the surface reaction CH$_3$OH_ads → CH$_3$O_ads + H_ads on single-crystal Mo(110) was studied in harmonic transition-state theory on RPBE//rev-vdW-DF2, where its log10 of the forward rate constant in s⁻¹ at 200 °C equals 9.8, its log10 of the forward rate constant in s⁻¹ at 300 °C equals 10.3, its log10 of the forward rate constant in s⁻¹ at 400 °C equals 10.6, its lg(k$_{rev}$/s⁻¹) at 300 °C, site-normalised, unit coverages equals -1.0 and its common logarithm of the reaction probability per molecule striking the surface from the gas at 300 °C equals -3.7.

Within one-shot HSE06 on r2SCAN+rVV10 orbitals and geometries, a free-standing (001) film of 4 cation layers cut from polar orthorhombic (Pca21) ZrO2 (polar axis c, with 1 × (OH⁻ added on the positive face and H⁺ added on the negative face) per 27 Å² cell) (remark: not checked against measurements; sensitive to the arrangement of H; the k-mesh can miss a band edge) is found to have an ionization potential E$_{vac}$ − E$_{VBM}$ at the positively polarized surface of 7.15 eV, an IP on the negative side of the polarization of 7.21 eV, an electron affinity χ of the positively poled surface of 2.30 eV, an electron affinity of the negative polar surface of 2.36 eV and a calculated bandgap (counting any surface states) of 4.85 eV.

Within harmonic transition-state theory on optB88-vdW//rev-vdW-DF2, HI_ads → H_ads + I_ads on RhAl(110), Al/Rh-terminated (remark: the same calculation in rev-vdW-DF2 missed its lab check on barriers; the saddle is mainly another motion than the bond's breaking) is found to have a log10 of the forward rate constant in s⁻¹ at 200 °C of 12.1, a log10 of the forward rate constant in s⁻¹ at 300 °C of 12.2, a log10 of the forward rate constant in s⁻¹ at 400 °C of 12.2, a lg(k$_{rev}$/s⁻¹) at 300 °C, site-normalised, unit coverages of -3.0 and a common logarithm of the reaction probability per molecule striking the surface from the gas at 300 °C of 0.0.

Within rev-vdW-DF2//r2SCAN+rVV10, tricarbonyl(trimethylenemethane)ruthenium adsorbed on a full inhibitor layer of butanethiol (bound by BuSH → C4H9S* + ½ H2; 6.1 per nm²), less one molecule per cell, on bare Cu(111) surface (supercell area of 1.48 nm²) (remark: not checked against measurements) is found to have an E$_{ads}$ of the molecule (negative = bound) of -0.48 eV.

Within PBE0-D3(BJ)//ωB97X-D3(BJ), the process e⁻ + Cr(CO)$_4$ → Cr(CO)$_3$⁻ + CO (DEA, gas phase) (remark: not checked against measurements; the double hybrid and the other functionals disagree; a ground state's spin is unsure) is found to have a thermochemical threshold at 0 K of 0.11 eV.

Within ωB97X-D3(BJ), gaseous Fe(NO)⁺ (triplet, cation of: nitrosyliron) is found to have an interatomic distance d(Fe-N) of 1.711 Å.

RuO4 adsorbed on bare Ru(0001) (coverage 0.99 per nm², intact) was studied in r2SCAN+rVV10 (remark: this method missed its lab check; partly dissociated, with a bond stretched by over 18%; at best metastable, as a reacted form is lower in r2SCAN+rVV10), where its adsorption energy, negative when adsorption is favourable equals -5.27 eV.

The Gd$_{\mathrm{Hf}}$ defect in polar orthorhombic HfO$_2$ (Pca2$_1$, #29) (Δμ$_i$ = 0 for all elements, relative to the elemental phases) was studied in r2SCAN with HSE06 band edges (remark: the guest's 4f shell is frozen; not checked against measurements), where its defect formation energy at mid-gap equals 0.94 eV and its favoured charge state with the Fermi energy at the middle of the band gap equals -1 e.

Within optB88-vdW//rev-vdW-DF2, the reaction Ni(iPr-dad)* → Ni(CH3CH(CH3)NCHCHNC(CH3)CH3)* + H* on Ni(111) (iPr-dad: 1,4-diisopropyl-1,4-diazabutadiene) (remark: this method puts whole depositions too far uphill) is found to have a reaction energy for separately adsorbed reactants and products of 0.06 eV.

Substitutional Ti on the Sc sublattice at an anti-phase boundary on (111) in Al$_3$Sc (Pm$\bar{3}$m, #221) (rigid-body shift (1/2)[1$\bar{1}$0]) was studied in r2SCAN meta-GGA, where its Bader charge of Ti at the site nearest the fault plane equals 0.89 e, its nearest-neighbour distance of Ti at the site closest to the fault plane equals 2.733 Å, its Bader charge of Ti far from the fault equals 0.94 e, its distance between Ti and its closest neighboring atom, far from the fault equals 2.847 Å and its relaxation volume at a bulk-like site far from the fault plane equals -6.7 Å3.

Within optB88-vdW//rev-vdW-DF2, Si adatom on Rh(111) precovered with 10.2 Si atoms per nm² (A = 1.57 nm²) (remark: the same calculation in rev-vdW-DF2 missed its lab check on clean surfaces; the surface itself rearranges; an adsorbed state may be short-lived) is found to have a ΔE$_f$ [SiH$_4$(g)/H$_2$(g) reference] of -0.51 eV.

the reaction cyclo[CH(SiH3)CHCHCHCH]* → (Cp)* + SiH3* on Si/Ti-terminated C54-TiSi2(131) (axes a < b < c) was studied in optB88-vdW//rev-vdW-DF2 (remark: not checked against measurements), where its reaction energy for separately adsorbed reactants and products equals -1.29 eV.

The band of the bend of SiH bonded to Cl and two Si (the higher in wavenumber of 2 such; one mode per cell) at the reacting site before the step Cl* + H* → HCl(g) (with one atom from each of two neighbouring top atoms that aren't dimerised (SiH-Cl and SiH-H); each site atom also has an outer H) on Si(001)-2×1 with all other surface sites capped by H (simulation cell of 2.4 nm²) was studied in DFT (PBEsol), where its harm. freq. equals 715 cm^-1.

Within RPBE//rev-vdW-DF2, SiH$_3$SiH$_2$* → SiH$_3$* + SiH$_2$* on Ru/Si-terminated RuSi(110) with the CsCl structure (remark: a bond is so stretched that an adsorbate may be little more than its pieces) is found to have an E$_a$ from the adsorbed reactant of 0.90 eV.

Within transition-state theory on HSE06-D3(BJ)//r2SCAN+rVV10, the reaction Mo(CO)6 → Mo(CO)5* + CO at a full inhibitor layer of methanethiol (bound by MeSH + OH* → CH3S* + H2O; 4.5 per nm²), less one molecule per cell, on amorphous Al2O3 with 7.2 OH per nm² (1.11 nm² cell, gas at 10 Pa) (remark: not checked against measurements; from a constrained structure, not a true saddle; one patch of a glass that a learned potential made; the slab has a lower form; with estimated vibrations) is found to have a log10 of the forward rate constant from the adsorbed state (s⁻¹) at 250 °C of -11.3.

Within HSE06 hybrid DFT, a substitutional chlorine impurity (Cl_O) in an amorphous oxide of Ga and Zn in the atomic ratio 1:2 (first shell of the O site before the defect is introduced: Ga at 1.89 Å, Zn at 1.96, 2.01 and 2.02 Å) (remark: a learned potential made the glass; not checked against measurements; one site in one model) is found to have an incorporation energy of ½Cl$_2$ into the O vacancy (initial charge 0, final charge +1, Fermi energy at the CBM, negative if exothermic) of -1.84 eV and an incorporation energy of ½Cl$_2$ into the O vacancy (initial charge +2, final charge +1, Fermi energy at the CBM, negative if exothermic) of -2.38 eV.